Relaxed structures from a DFT study of an ordered monolayer of the thiol C6H6S (R-SH → RS* + H*, R = phenyl, H* on a surface anion) on bare wurtzite ZnO(10-10)

They can include metastable forms, forms that only their symmetry keeps from distorting, and reference structures, such as a clean host or a free molecule. Many lattices were held, and may come from another functional. Learned potentials proposed many of the starting structures, and made any amorphous part.

A slab (12 C, 12 H, 24 O, 2 S and 24 Zn atoms), relaxed in rev-vdW-DF2 with the first 24 atoms held:
74
Lattice="-6.4513 5.1962 0 -3.2257 -5.1962 0 0 0 36" pbc="T T F"
O -4.84 -3.225 1
O -8.066 1.972 1
O -4.84 1.972 1
Zn -8.07 0.163 1.344
Zn -4.844 0.163 1.344
Zn -1.618 0.163 1.344
Zn -3.227 -2.618 1.815
Zn -6.453 2.578 1.815
Zn -3.227 2.578 1.815
O -6.457 -0.655 1.964
O -3.231 -0.655 1.964
O -6.457 4.541 1.964
O -3.223 -3.256 3.765
O -6.449 1.941 3.765
O -3.223 1.941 3.765
Zn -6.452 -0.017 3.878
Zn -3.227 -0.017 3.878
Zn -6.452 5.179 3.878
Zn -4.836 -2.64 4.675
Zn -8.061 2.556 4.675
Zn -4.836 2.556 4.675
O -8.065 -0.666 4.758
O -4.839 -0.666 4.758
O -1.613 -0.666 4.758
O -4.825 -3.233 6.629
Zn -8.069 -0.014 6.639
Zn -1.61 -0.018 6.644
O -4.828 1.918 6.57
O -8.104 1.962 6.589
Zn -4.834 -0.068 6.661
Zn -6.448 2.556 7.498
O -6.478 -0.701 7.558
O -3.197 -0.651 7.627
Zn -3.245 2.508 7.613
O -6.449 4.555 7.635
Zn -3.226 -2.639 7.657
O -6.48 1.882 9.319
Zn -6.388 -0.1 9.43
Zn -9.667 0.006 9.477
Zn -3.284 -0.03 9.516
O -3.273 1.954 9.524
O -3.198 -3.232 9.6
O -4.847 -0.669 10.395
O -8.071 -0.77 10.463
O -1.592 -0.706 10.484
Zn -4.918 2.314 10.545
Zn -7.974 2.453 10.519
Zn -4.883 -2.568 10.64
H -8.015 -0.424 11.382
H -1.578 -0.314 11.398
S -6.504 1.766 12.241
S -2.126 1.572 12.587
H -4.656 -0.737 12.66
H -4.369 3.498 13.184
C -6.433 2.945 13.57
C -4.734 -1.123 13.681
C -5.248 3.654 13.818
C -5.014 -2.482 13.906
H -2.005 -2.659 14.243
C -7.53 3.088 14.432
H -4.387 0.807 14.562
C -4.588 -0.249 14.761
C -8.389 -0.686 14.918
H -7.458 -0.143 15.1
C -5.121 -2.945 15.23
H -2.112 1.198 15.41
C -0.977 -1.262 15.536
C -6.251 4.648 15.781
C -4.702 -0.711 16.075
H -1.837 -1.16 16.202
C -4.963 -2.065 16.301
H -9.409 0.122 16.641
H -4.595 -0.018 16.913
H -5.058 -2.444 17.323

A slab (12 C, 12 H, 24 O, 2 S and 24 Zn atoms), relaxed in rev-vdW-DF2 with the first 24 atoms held:
74
Lattice="-6.4513 5.1962 0 -3.2257 -5.1962 0 0 0 36" pbc="T T F"
O -4.84 -3.225 1
O -8.066 1.972 1
O -4.84 1.972 1
Zn -8.07 0.163 1.344
Zn -4.844 0.163 1.344
Zn -1.618 0.163 1.344
Zn -3.227 -2.618 1.815
Zn -6.453 2.578 1.815
Zn -3.227 2.578 1.815
O -6.457 -0.655 1.964
O -3.231 -0.655 1.964
O -6.457 4.541 1.964
O -3.223 -3.256 3.765
O -6.449 1.941 3.765
O -3.223 1.941 3.765
Zn -6.452 -0.017 3.878
Zn -3.227 -0.017 3.878
Zn -6.452 5.179 3.878
Zn -4.836 -2.64 4.675
Zn -8.061 2.556 4.675
Zn -4.836 2.556 4.675
O -8.065 -0.666 4.758
O -4.839 -0.666 4.758
O -1.613 -0.666 4.758
O -4.831 -3.259 6.61
Zn -8.058 -0.006 6.637
Zn -4.844 -0.044 6.646
O -4.85 1.932 6.56
O -8.065 1.973 6.615
Zn -1.618 -0.052 6.662
Zn -3.23 -2.673 7.637
O -6.461 -0.681 7.602
O -3.247 -0.685 7.6
Zn -3.253 2.519 7.56
Zn -6.425 2.572 7.575
O -6.424 4.568 7.62
Zn -6.454 -0.015 9.429
O -6.37 1.931 9.427
O -3.315 1.932 9.427
Zn -3.162 -0.042 9.473
Zn -0.046 -0.047 9.516
O -3.209 -3.243 9.591
O -4.849 -0.722 10.448
O -1.619 -0.663 10.404
Zn -4.898 -2.821 10.51
O -8.037 -0.713 10.511
Zn -7.981 2.623 10.509
Zn -4.841 2.418 10.731
H -4.863 -0.413 11.382
H -7.987 -0.276 11.395
S -6.821 1.751 12.331
S -2.919 1.852 12.368
H -0.436 -0.507 12.476
H -3.749 -1.725 12.898
C -6.877 4.286 13.492
C -5.737 -2.195 13.658
C -4.483 -1.559 13.697
C -6.939 2.897 13.691
H -3.576 -4.165 14.428
C -0.409 -0.049 14.591
C -6.634 -2.002 14.721
H -4.383 2.702 14.705
C -4.137 -0.741 14.775
H -3.159 -0.254 14.78
C -7.038 2.386 14.993
H -7.1 1.306 15.141
C -6.275 -1.194 15.8
C -5.029 -0.559 15.833
C -0.48 -0.559 15.89
C -7.037 3.257 16.085
H -6.986 -1.058 16.619
H -4.755 0.08 16.675
H -0.47 0.122 16.745
H -7.115 2.849 17.097

A slab (12 C, 12 H, 24 O, 2 S and 24 Zn atoms), relaxed in rev-vdW-DF2 with the first 24 atoms held:
74
Lattice="9.677 0 0 0 5.1962 0 0 0 36" pbc="T T F"
O 1.611 1.972 1
O 4.837 1.972 1
O 8.062 1.972 1
Zn 1.607 0.163 1.344
Zn 4.833 0.163 1.344
Zn 8.059 0.163 1.344
Zn 3.224 2.578 1.815
Zn 6.45 2.578 1.815
Zn 9.676 2.578 1.815
O 3.22 4.541 1.964
O 6.446 4.541 1.964
O 9.671 4.541 1.964
O 0.003 1.941 3.765
O 3.228 1.941 3.765
O 6.454 1.941 3.765
Zn -0.001 5.179 3.878
Zn 3.225 5.179 3.878
Zn 6.45 5.179 3.878
Zn 1.616 2.556 4.675
Zn 4.841 2.556 4.675
Zn 8.067 2.556 4.675
O 1.612 4.53 4.758
O 4.838 4.53 4.758
O 8.064 4.53 4.758
O 4.806 1.94 6.568
O 8.113 1.935 6.586
O 1.599 1.956 6.628
Zn 4.832 5.162 6.642
Zn 8.095 5.148 6.654
Zn 1.596 5.166 6.654
Zn 6.458 2.527 7.492
O 6.447 4.51 7.542
Zn 3.227 2.543 7.59
O 3.221 4.538 7.624
Zn 9.669 2.538 7.673
O 0.018 4.536 7.655
O 6.417 1.87 9.32
Zn 6.571 5.109 9.424
O 3.264 1.962 9.506
Zn 3.222 5.189 9.458
O 9.635 1.942 9.598
Zn 9.557 5.145 9.558
O 4.84 4.482 10.424
Zn 4.897 2.422 10.531
Zn 7.903 2.538 10.531
O 1.62 4.494 10.457
O 8.032 4.454 10.461
Zn 1.608 2.437 10.589
H 4.971 4.864 11.324
H 1.605 4.891 11.37
S 6.305 1.738 12.259
H 9.572 3.477 12.342
S 2.201 1.608 12.61
H 4.284 3.812 12.913
C 0.312 3.534 13.353
C 1.375 2.701 13.739
C 6.023 2.767 13.685
C 4.993 3.717 13.74
H 8.631 5.105 13.889
C 9.449 4.467 14.236
H 7.641 1.834 14.778
C 6.842 2.578 14.807
H 4.017 0.051 14.889
C 4.818 4.503 14.878
C 1.847 2.788 15.059
H 2.674 2.149 15.379
C 0.269 4.572 15.536
C 1.295 3.716 15.945
C 6.649 3.354 15.951
C 5.648 4.328 15.987
H 9.534 0.116 16.227
H 7.304 3.204 16.813
H 5.513 4.948 16.876
H 1.693 3.783 16.961

A slab (6 C, 6 H, 16 O, 1 S and 16 Zn atoms), relaxed in rev-vdW-DF2 with the first 16 atoms held:
45
Lattice="-3.2257 5.1962 0 -3.2257 -5.1962 0 0 0 36" pbc="T T F"
O -4.84 1.972 1
O -1.615 1.972 1
Zn -4.844 0.163 1.344
Zn -1.618 0.163 1.344
Zn -3.227 -2.618 1.815
Zn -3.227 2.578 1.815
O -3.231 -0.655 1.964
O -3.231 4.541 1.964
O -3.223 -3.255 3.765
O -3.223 1.941 3.765
Zn -3.227 -0.017 3.878
Zn -3.227 5.179 3.878
Zn -4.836 2.556 4.675
Zn -1.61 2.556 4.675
O -4.839 -0.666 4.758
O -1.613 -0.666 4.758
Zn -4.847 -0.023 6.645
O -1.635 1.94 6.597
O -4.814 1.957 6.593
Zn -1.6 -0.045 6.655
Zn -3.227 -2.606 7.501
O -3.237 -0.613 7.627
O -3.21 4.49 7.587
Zn -3.224 2.507 7.652
O -3.193 -3.288 9.326
Zn -0.054 -0.061 9.452
Zn -3.153 -0.032 9.528
O -3.237 1.966 9.64
O -4.841 -0.725 10.449
O -1.583 -0.633 10.447
Zn -1.718 -2.549 10.494
Zn -1.515 2.381 10.501
H -4.849 -0.421 11.384
S -3.246 -3.141 12.314
H -1.386 -1.016 13.136
C -3.447 -1.662 13.284
C -2.366 -0.817 13.575
H -2.341 3.187 13.581
C -4.718 -1.352 13.802
C -2.556 0.307 14.38
C -4.899 -0.222 14.6
H -1.706 0.962 14.586
C -3.818 0.613 14.895
H -5.894 0.007 14.989
H -3.962 1.501 15.515

A slab (6 C, 6 H, 16 O, 1 S and 16 Zn atoms), relaxed in rev-vdW-DF2 with the first 16 atoms held:
45
Lattice="6.4513 0 0 0 5.1962 0 0 0 36" pbc="T T F"
O 1.611 1.972 1
O 4.837 1.972 1
Zn 1.607 0.163 1.344
Zn 4.833 0.163 1.344
Zn 3.224 2.578 1.815
Zn 6.45 2.578 1.815
O 3.22 4.541 1.964
O 6.446 4.541 1.964
O 0.003 1.941 3.765
O 3.228 1.941 3.765
Zn 3.225 5.179 3.878
Zn 6.45 5.179 3.878
Zn 1.616 2.556 4.675
Zn 4.841 2.556 4.675
O 1.612 4.53 4.758
O 4.838 4.53 4.758
O 1.609 1.946 6.593
O 4.837 1.949 6.604
Zn 1.617 5.161 6.648
Zn 4.842 5.159 6.65
Zn 0.007 2.547 7.58
Zn 3.213 2.551 7.574
O 0.01 4.534 7.598
O 3.225 4.538 7.598
O 3.196 1.936 9.479
O 6.45 1.93 9.491
Zn 6.393 5.142 9.49
Zn 3.306 5.155 9.49
Zn 4.819 2.65 10.301
O 1.626 4.434 10.383
O 4.852 4.543 10.452
Zn 1.592 2.43 10.585
H 1.637 4.905 11.276
H 3.494 3.555 12.204
S 1.537 1.355 12.582
C 3.895 2.817 12.906
H 5.669 3.987 13.249
C 3.125 1.696 13.28
C 5.1 3.104 13.556
C 3.59 0.879 14.322
H 3.008 0.004 14.621
C 5.545 2.293 14.601
C 4.782 1.186 14.979
H 0.034 2.516 15.107
H 5.124 0.538 15.79

A slab (6 C, 6 H, 16 O, 1 S and 16 Zn atoms), relaxed in rev-vdW-DF2 with the first 16 atoms held:
45
Lattice="6.4513 0 0 0 5.1962 0 0 0 36" pbc="T T F"
O 1.611 1.972 1
O 4.837 1.972 1
Zn 1.607 0.163 1.344
Zn 4.833 0.163 1.344
Zn 3.224 2.578 1.815
Zn 6.45 2.578 1.815
O 3.22 4.541 1.964
O 6.446 4.541 1.964
O 0.003 1.941 3.765
O 3.228 1.941 3.765
Zn 3.225 5.179 3.878
Zn 6.45 5.179 3.878
Zn 1.616 2.556 4.675
Zn 4.841 2.556 4.675
O 1.612 4.53 4.758
O 4.838 4.53 4.758
O 1.663 1.939 6.59
O 4.781 1.947 6.594
Zn 1.643 5.152 6.651
Zn 4.814 5.163 6.655
Zn 6.45 2.54 7.462
O 6.448 4.521 7.544
Zn 3.216 2.542 7.673
O 3.235 4.538 7.672
O 6.451 1.887 9.299
Zn 0.116 5.12 9.421
O 3.193 1.952 9.638
Zn 3.118 5.148 9.571
Zn 4.914 2.422 10.441
O 4.86 4.488 10.411
Zn 1.461 2.586 10.518
O 1.581 4.501 10.492
H 4.957 4.785 11.345
S 6.297 1.898 12.277
H 3.821 3.309 12.929
C 5.939 3.225 13.402
C 4.632 3.726 13.537
H 1.519 3.361 14.124
C 0.502 3.75 14.216
C 4.355 4.747 14.45
H 3.337 5.14 14.52
C 0.215 4.76 15.133
C 5.37 0.073 15.252
H 1.017 5.162 15.758
H 5.157 0.88 15.955

A slab (12 C, 12 H, 40 O, 2 S and 40 Zn atoms), relaxed in rev-vdW-DF2 with the first 40 atoms held:
106
Lattice="3.2257 10.3924 0 -6.4513 5.1962 0 0 0 36" pbc="T T F"
O -1.615 1.972 1
O -4.84 7.168 1
O -1.615 7.168 1
O 1.611 7.168 1
O -1.615 12.364 1
Zn -4.844 5.359 1.344
Zn -1.618 5.359 1.344
Zn 1.607 5.359 1.344
Zn -1.618 10.555 1.344
Zn 1.607 10.555 1.344
Zn -0.001 2.578 1.815
Zn -3.227 7.774 1.815
Zn -0.001 7.774 1.815
Zn -3.227 12.97 1.815
Zn -0.001 12.97 1.815
O -3.231 4.541 1.964
O -0.005 4.541 1.964
O -3.231 9.737 1.964
O -0.005 9.737 1.964
O -3.231 14.933 1.964
O 0.003 1.941 3.765
O -3.223 7.137 3.765
O 0.003 7.137 3.765
O -3.223 12.333 3.765
O 0.003 12.333 3.765
Zn -3.227 5.179 3.878
Zn -0.001 5.179 3.878
Zn -3.227 10.376 3.878
Zn -0.001 10.376 3.878
Zn -3.227 15.572 3.878
Zn -1.61 2.556 4.675
Zn -4.836 7.752 4.675
Zn -1.61 7.752 4.675
Zn 1.616 7.752 4.675
Zn -1.61 12.948 4.675
O -4.839 4.53 4.758
O -1.613 4.53 4.758
O -4.839 9.726 4.758
O -1.613 9.726 4.758
O 1.612 9.726 4.758
O -1.589 1.948 6.589
Zn -4.817 5.173 6.645
O -1.627 7.148 6.621
O 1.583 7.138 6.587
O -4.817 7.151 6.605
O -1.604 12.335 6.591
Zn -1.621 5.167 6.655
Zn -1.617 10.342 6.658
Zn -4.843 10.354 6.65
Zn 1.603 10.351 6.652
Zn -3.251 12.944 7.509
Zn 0.025 12.946 7.533
Zn 0.021 2.568 7.567
O -0.002 4.55 7.61
Zn -3.228 7.733 7.639
Zn -0.006 7.751 7.615
O -3.242 9.718 7.602
O -0.004 9.735 7.595
O -3.203 14.925 7.568
O -3.233 4.548 7.653
Zn 3.113 10.379 9.432
O -3.235 12.286 9.396
O 0.048 12.299 9.44
O 0.016 1.951 9.455
Zn -3.123 5.205 9.543
Zn -0.08 5.167 9.499
O 0.001 7.138 9.516
Zn -3.156 10.296 9.494
O -3.241 7.176 9.595
Zn 0.009 10.266 9.552
Zn -1.607 12.928 10.113
Zn -1.596 2.615 10.388
O -4.857 4.48 10.43
O -4.853 9.684 10.436
O 1.636 9.654 10.362
O -1.609 4.512 10.477
Zn 1.673 7.749 10.513
Zn -1.567 7.87 10.482
O -1.609 9.78 10.487
Zn -4.886 7.668 10.613
H -5.014 4.844 11.342
H -4.83 10.181 11.309
H 1.619 10.9 11.933
H -0.803 5.811 12.134
C -1.747 1.477 12.437
H -0.673 11.683 12.418
C -0.837 6.792 12.621
S 1.936 6.769 12.588
S -5.416 6.805 12.683
H -2.988 6.769 12.713
C 0.17 12.311 12.738
C -0.627 2.203 12.908
C -2.088 7.34 12.947
C 0.351 7.451 13.012
C -3.261 3.085 13.471
C -0.852 3.384 13.643
C -2.185 8.55 13.643
C 0.242 8.655 13.724
H -1.048 13.814 13.709
C -2.15 3.814 13.916
H -3.166 8.969 13.878
H 0.005 3.958 14.004
C -1.011 9.196 14.03
H 1.153 9.175 14.03
H -2.299 4.732 14.488
H -1.066 10.138 14.581

A slab (12 C, 12 H, 40 O, 2 S and 40 Zn atoms), relaxed in rev-vdW-DF2 with the first 40 atoms held:
106
Lattice="3.2257 10.3924 0 -6.4513 5.1962 0 0 0 36" pbc="T T F"
O -1.615 1.972 1
O -4.84 7.168 1
O -1.615 7.168 1
O 1.611 7.168 1
O -1.615 12.364 1
Zn -4.844 5.359 1.344
Zn -1.618 5.359 1.344
Zn 1.607 5.359 1.344
Zn -1.618 10.555 1.344
Zn 1.607 10.555 1.344
Zn -0.001 2.578 1.815
Zn -3.227 7.774 1.815
Zn -0.001 7.774 1.815
Zn -3.227 12.97 1.815
Zn -0.001 12.97 1.815
O -3.231 4.541 1.964
O -0.005 4.541 1.964
O -3.231 9.737 1.964
O -0.005 9.737 1.964
O -3.231 14.933 1.964
O 0.003 1.941 3.765
O -3.223 7.137 3.765
O 0.003 7.137 3.765
O -3.223 12.333 3.765
O 0.003 12.333 3.765
Zn -3.227 5.179 3.878
Zn -0.001 5.179 3.878
Zn -3.227 10.376 3.878
Zn -0.001 10.376 3.878
Zn -3.227 15.572 3.878
Zn -1.61 2.556 4.675
Zn -4.836 7.752 4.675
Zn -1.61 7.752 4.675
Zn 1.616 7.752 4.675
Zn -1.61 12.948 4.675
O -4.839 4.53 4.758
O -1.613 4.53 4.758
O -4.839 9.726 4.758
O -1.613 9.726 4.758
O 1.612 9.726 4.758
O -1.585 1.927 6.579
Zn -4.877 5.189 6.644
O -1.645 7.14 6.593
O 1.647 7.145 6.626
O -4.872 7.167 6.611
O -1.625 12.326 6.567
Zn -1.61 5.153 6.654
Zn -4.832 10.345 6.662
Zn -1.599 10.35 6.651
Zn 1.626 10.338 6.661
Zn -0.018 7.701 7.538
Zn 0.009 12.959 7.485
Zn -0.024 2.566 7.635
O -3.259 4.549 7.561
O 0 4.552 7.606
Zn -3.256 7.761 7.579
O 0.001 9.686 7.591
O -3.201 9.752 7.627
Zn -3.173 12.942 7.6
O -3.22 14.928 7.664
O -0.038 12.29 9.31
Zn -3.185 5.166 9.435
O -0.024 7.094 9.469
O -3.3 7.156 9.477
Zn -3.305 10.331 9.522
Zn 0.092 10.349 9.459
O -0.08 1.975 9.552
Zn -0.008 5.056 9.581
Zn 3.137 10.405 9.558
O -3.107 12.324 9.571
Zn 1.631 7.841 10.115
O -1.665 4.523 10.4
Zn -1.657 7.609 10.4
O -1.59 9.64 10.446
Zn -1.745 2.602 10.477
O -4.851 4.522 10.456
O 1.593 9.681 10.473
O -4.834 9.769 10.479
Zn -1.477 12.911 10.54
Zn -4.92 7.845 10.559
H -4.756 5.016 11.324
H -1.542 9.925 11.386
H -2.082 5.726 12.152
S 0.023 12.251 12.265
C -1.994 6.747 12.543
H 0.164 6.647 12.565
S -4.779 6.841 12.627
C -0.707 7.269 12.806
C -3.154 7.482 12.903
C -0.553 8.527 13.396
H -0.895 2.979 13.548
C -3.063 3.081 13.55
C -2.977 8.745 13.501
H 0.44 8.946 13.569
C -1.699 9.255 13.742
H -3.863 9.326 13.771
H -1.966 13.789 13.791
C -1.781 3.423 14.011
C -4.191 3.652 14.151
H -1.59 10.239 14.204
C -1.64 4.33 15.06
C -4.038 4.562 15.2
H -0.638 4.591 15.408
H -4.924 5.017 15.647
C -2.766 4.905 15.657
H -2.65 5.622 16.472

A slab (12 C, 12 H, 40 O, 2 S and 40 Zn atoms), relaxed in rev-vdW-DF2 with the first 40 atoms held:
106
Lattice="-12.9026 5.1962 0 -3.2257 -5.1962 0 0 0 36" pbc="T T F"
O -8.066 -3.225 1
O -4.84 -3.225 1
O -14.517 1.971 1
O -11.291 1.972 1
O -8.066 1.972 1
Zn -14.521 0.163 1.344
Zn -11.295 0.163 1.344
Zn -8.07 0.163 1.344
Zn -4.844 0.163 1.344
Zn -1.618 0.163 1.344
Zn -6.453 -2.618 1.815
Zn -3.227 -2.618 1.815
Zn -12.904 2.578 1.815
Zn -9.678 2.578 1.815
Zn -6.453 2.578 1.815
O -12.908 -0.656 1.964
O -9.682 -0.656 1.964
O -6.457 -0.656 1.964
O -3.231 -0.656 1.964
O -12.908 4.541 1.964
O -6.449 -3.256 3.765
O -3.223 -3.256 3.765
O -12.9 1.941 3.765
O -9.674 1.941 3.765
O -6.449 1.941 3.765
Zn -12.903 -0.017 3.878
Zn -9.678 -0.017 3.878
Zn -6.452 -0.017 3.878
Zn -3.227 -0.017 3.878
Zn -12.903 5.179 3.878
Zn -8.061 -2.64 4.675
Zn -4.836 -2.64 4.675
Zn -14.513 2.556 4.675
Zn -11.287 2.556 4.675
Zn -8.061 2.556 4.675
O -11.29 -0.666 4.758
O -8.065 -0.666 4.758
O -4.839 -0.666 4.758
O -1.613 -0.666 4.758
O -11.29 4.53 4.758
O -4.841 -3.266 6.566
Zn -11.275 -0.04 6.643
Zn -8.063 -0.027 6.636
O -11.267 1.943 6.599
O -4.861 1.95 6.581
O -14.527 1.951 6.615
O -8.032 1.958 6.618
Zn -1.619 -0.053 6.674
Zn -14.527 -0.029 6.659
Zn -4.814 -0.037 6.66
Zn -6.452 -2.631 7.523
Zn -12.895 2.585 7.52
Zn -3.278 -2.66 7.593
O -12.881 -0.654 7.596
O -9.669 -0.674 7.623
O -3.224 -0.687 7.601
O -6.467 -0.625 7.597
Zn -6.416 2.518 7.645
Zn -9.651 2.563 7.554
O -12.893 4.553 7.633
O -6.459 -3.281 9.338
O -3.324 -3.262 9.53
Zn -12.986 -0.031 9.467
Zn -9.63 -0.029 9.452
Zn -6.331 -0.042 9.482
O -12.875 1.928 9.454
O -9.641 1.941 9.476
Zn -3.204 -0.063 9.558
Zn -0.027 -0.042 9.615
O -6.389 1.981 9.602
Zn -1.659 -2.518 10.109
Zn -11.281 2.693 10.262
O -11.273 -0.68 10.43
O -4.82 -0.675 10.418
O -14.498 -0.617 10.448
Zn -4.957 -2.596 10.531
O -8.053 -0.713 10.469
O -1.61 -0.696 10.477
Zn -7.911 -2.787 10.591
Zn -8.044 2.459 10.565
H -11.274 -0.356 11.361
H -8.026 -0.247 11.351
S -6.364 -3.355 12.325
H -5.611 -0.485 12.449
H -10.503 3.535 12.423
S -8.25 1.616 12.679
C -10.89 2.546 12.682
H -12.93 3.257 12.741
C -9.997 1.472 12.903
C -12.271 2.398 12.911
C -10.53 0.26 13.385
C -12.784 1.184 13.372
C -5.892 -0.827 13.451
H -13.855 1.065 13.546
H -9.857 -0.579 13.588
C -11.901 0.127 13.625
C -6.266 -2.16 13.653
H -12.273 -0.826 14.01
H -5.575 1.093 14.361
C -5.841 0.049 14.536
C -6.533 -2.616 14.954
H -6.775 -3.668 15.118
C -6.136 -0.393 15.826
C -6.472 -1.733 16.033
H -6.097 0.303 16.667
H -6.679 -2.1 17.041
